Calculated properties

[r2SCAN+D3(BJ)] O1 Pb1 (Pmn21) (remark: doubtful: it includes the strain energy of another functional's geometry): E_f = -1.31 eV/atom [experimental value: O1 Pb1 (phase not stated): formation enthalpy -1.11 eV/atom (298 K)]
[DFT (PBE)] Fe, (110)-oriented film, roughly 10 Å in thickness, outermost Fe sites occupied by Ru: average distance from each atom to its closest neighbor = 2.450 angstrom, geometric thickness (center to center of the outermost atoms) = 8.363 angstrom, distance from a substituted site to the nearest host atom in the film = 2.567 angstrom
[DFT (PBEsol)] InBP2 (R3m), neutral B vacancy, 28-atom cell, from the pure elements: E_form = -1.31 eV
[r2SCAN meta-GGA] ordered Sn0.5Ge0.5 (F-43m), (110)-oriented surface, 8.6 Å slab, dangling bonds saturated with H: E_vac − E_CBM = 3.63 eV